Calculated properties

Q: What does LDA give for Zr4CN3 in Cmmm, orthorhombic (ε_biax = +0.75% in the (001) plane)?
A: The DOS near EF (about ±0.2 eV) is 0.290 states/eV per atom.

Q: What does SevenNet-l3i5+D3(BJ) (machine-learned potential) give for Li2SbOF5 in P31, trigonal?
A: The elastic stiffness constant C44 is 37.23 GPa, the Voigt-Reuss-Hill Poisson ratio ν_VRH is 0.237, the aggregate compressional wave velocity VP is 4.886 km/s, the shear sound speed (polycrystalline) is 2.870 km/s and the θD from elastic constants is 426.5 K.

Task: estimate the MACE-MPA-0 (machine-learned potential) result for Nb2Ti2ZrHfN6 in P3m1, trigonal (ε_biax = +1.2% in the (0001) plane).
Answer: mean atomic volume 11.0 Å³/atom

Task: estimate the HSE06 result for AlGa3As3Sb in P3m1, trigonal.
Answer: calculated minimum direct band gap 0.425 eV

Task: estimate the SevenNet-0 (machine-learned potential) result for Hg2SSe in P3m1, trigonal.
Answer: shear modulus (VRH average) 10.47 GPa, Young's modulus (Voigt–Reuss–Hill average) 29.11 GPa, elastic stiffness constant C11 59.26 GPa, elastic stiffness constant C12 39.47 GPa, elastic stiffness constant C13 32.82 GPa and elastic stiffness constant C33 69.47 GPa

Task: estimate the SevenNet-0+D3(BJ) (machine-learned potential) result for SnHf2SiO8 in Cmm2.
Answer: formation energy -2.86 eV/atom

Q: What does PBEsol give for BiInCu3Ag in P-6m2, hexagonal?
A: The DOS near EF (about ±0.2 eV) is 0.335 states/eV per atom.

Task: estimate the TPSS result for Co6MoW in P-6m2, hexagonal (under uniaxial strain of +2% in the [11-20] direction).
Answer: net magnetic moment μ 0.24 μB per atom